Computed values

Task: estimate the HSE06-D3(BJ)//r²SCAN+rVV10 result for the reaction O-H* + Mo(PhEt)2 → O-Mo(PhEt)(PhEt·H)* (Mo(PhEt)2 = bis(ethylbenzene)molybdenum) at a full inhibitor layer of butylphosphonic acid (bound by BuPO3H2 + OH* → PC4H10O3* + H2O; 3.4 per nm²), less one molecule per cell, on amorphous SiO2 with 4.1 OH/nm² (1.45 nm² cell) (remark: not checked against measurements; a spectator ligand has slipped on or left its metal; an unconfirmed saddle; one patch of a glass that a learned potential made; the slab has a lower form).
Answer: energy of the transition state with respect to the separated reactants 2.30 eV, E_a from the adsorbed state 3.13 eV and increase in TS energy caused by the inhibitor, relative to the uninhibited surface, each at its best site 2.39 eV

Q: What does HSE06-D3(BJ)//r²SCAN+rVV10 give for the reaction [C5H7O2]* + Ti(NMe2)4 → NMe2* + [C5H7O2]Ti(NMe2)3 (Ti(NMe2)4 = tetrakis(dimethylamido)titanium) at a full inhibitor layer of acetylacetone (enol) (bound by Hacac + NH2* → C5H7O2* + NH3; 3.4 per nm²), less one molecule per cell, on NH2/NH-terminated amorphous Si3N4 (4.3 NH2/nm², 4.3 NH/nm²) (1.16 nm² cell) (remark: not checked against measurements; from a constrained structure, not a true saddle; its edge-sharing tetrahedra may be unusually reactive; one patch of a glass that a learned potential made; the slab has a lower form)?
A: The energy of the transition state with respect to the separated reactants is 3.45 eV and the E_a from the adsorbed state is 3.94 eV.

Task: estimate the PBE0-D3(BJ) on r²SCAN+rVV10 geometries result for the reaction Si-H + H2O → Si-OH + H2 of one molecule with one Si-H bond in silicon-rich hydrogenated amorphous silicon nitride (SiN:H) with 13% H (modelled as Si52N56H16) (at one 1.49 Å bond picked for a low transition state and for a low product, with the attacked Si bonded to 2 H and 2 N, and the leaving H to 1 Si) (remark: barely checked against measurements; the glass is a bond-switching model; probably about 0.2 eV too low, to judge by coupled cluster on molecules).
Answer: ΔE‡ (relative to the separated gas molecule and glass) 0.90 eV and E_TS − E(lowest state of the molecule beside the bond) 1.36 eV

Task: estimate the r²SCAN on r²SCAN+rVV10 geometries result for the reaction Si-O + HF → Si-F + H-O of one molecule with one Si-O bond in bridged organosilica glass (SiCOH) with 25% CH2 and 75% O bridges (simulated as Si32C16O48H32) (mean over 3 typical bonds) (remark: barely checked against measurements; the glass is a bond-switching model; probably about 0.2 eV too low, to judge by coupled cluster on molecules).
Answer: ΔE‡ (relative to the separated gas molecule and glass) 1.15 eV and E_TS − E(lowest state of the molecule beside the bond) 1.52 eV